monoclinic AlNbO4, (100) slab, film thickness 11.7 Å by PBE → electron affinity 4.29 eV
α-N4Si3 (P31c, trigonal), oxygen substituting for nitrogen (site 2 of 4), 1 of 16 replaced by PBE+D3 (remark: doubtful: it includes the strain energy of another functional's geometry) → substitution energy 1.32 eV
VCoNiSi3 (R3m), neutral Co-on-Si antisite (next to 3 Co and 1 Ni), 24-atom cell, from the pure elements by PBEsol → formation energy 2.11 eV
Ge3Si3C2 (P3m1) by GFN1-xTB (tight binding) → density of states within about 0.4 eV of the Fermi level 0.204 states/eV per atom
MnFe2Ni9 (P-3m1), (0001) surface, 6.1 Å film by PBEsol → surface energy 2.45 J/m2
SSeW (Pm, monoclinic), two-dimensional structure, 3-layer stack by optB86b-vdW (remark: doubtful) → electron affinity 3.54 eV
AlIn2N5Sc2 (C2/m, monoclinic), (100) slab, film thickness 9.1 Å by r²SCAN → work function 5.14 eV
N2Zr3 (R-3c, rhombohedral), (0001) slab, film thickness 10.5 Å by PBE → mean distance to the nearest neighbour 2.184 Å, distance between the film's outermost nuclei 9.562 Å, shortest distance between two atoms 2.058 Å
AsCe2P (R-3m, rhombohedral), (11-20) slab, film thickness 4.1 Å by PBEsol → density of states within about 0.2 eV of the Fermi level 3.466 states/eV per atom, spin polarisation near the Fermi level 92.84 %, largest spin moment on one atom 0.850 μB
AlKTe2 (I4/mcm, tetragonal) by LDA → volume 29.5 Å³/atom
monoclinic HfO2 (P21/c, monoclinic), (010) slab, film thickness 7.8 Å by HSE06@PBE → theoretical band gap 3.40 eV; vs measured: bulk HfO2 (monoclinic, P21/c): band gap = 5.8 eV
AlAs5Ga4 (R3m, rhombohedral), neutral missing gallium atom (site 3 of 4), vs. pure elements, 30 atoms/cell by optB88-vdW (remark: doubtful: it includes the strain energy of another functional's geometry) → formation energy 2.90 eV
Si4TaZr (F222, orthorhombic), (110) slab, film thickness 4.3 Å by PBEsol → mean distance to the nearest neighbour 2.531 Å, distance between the film's outermost nuclei 2.369 Å, shortest distance between two atoms 2.470 Å
Ba3O5Sn (I4/mcm, tetragonal) by MACE-MPA-0+D3(BJ) (machine-learned potential) → formation energy -2.53 eV/atom
Mg3O5Zn2 (Immm, orthorhombic), (010) slab, film thickness 8.5 Å by LDA (remark: doubtful: the cell isn't fully relaxed) → ionization energy 5.30 eV
AlGaSb2 (Cm, monoclinic), (010) slab, film thickness 8.3 Å by PBEsol → mean distance to the nearest neighbour 2.714 Å, distance between the film's outermost nuclei 6.406 Å, shortest distance between two atoms 2.601 Å
IrCo2Ni (P21/m), (100) surface, 15.4 Å film by PBE → surface energy 2.52 J/m2
InW (Pm-3m, cubic) by PET-MAD-S 1.6 (machine-learned potential) → energy of mixing from W and In in the Im-3m structure 944.9 meV/atom
AlInK2Te4 (I-42m, tetragonal) by PBEsol → mean electron effective mass 0.31 m_e
Ta2O5 (Pmmn), (010) surface, 19.5 Å film by HSE06@PBE → electron affinity 4.02 eV; vs measured: Ta2O5 (phase not stated): electron affinity = 3.3 eV
MoSTe (R3m, rhombohedral), two-dimensional structure, layer number N = 1 by r²SCAN+D3(BJ) (remark: doubtful) → ionization energy 6.04 eV
CoIrNi2Si8 (C2/m) by PET-OMat-S (machine-learned potential) → bulk modulus 162 GPa
rock-salt NTi (Fm-3m, cubic), (001) slab, film thickness 6.3 Å by PBEsol → mean distance to the nearest neighbour 2.041 Å, distance between the film's outermost nuclei 4.346 Å, shortest distance between two atoms 1.974 Å
Al4LiNa3O8 (C2, monoclinic), neutral missing oxygen atom (site 3 of 4), simulation box of 32 atoms by r²SCAN → largest shift of a host atom 0.400 Å